Simulation summary

compound & space group & case & method & average volume per atom [Å³ per atom] \\
\hline
CdSnSb2 & P3m1 & +3% uniaxial strain along [0001] & r2SCAN & 35.9 \\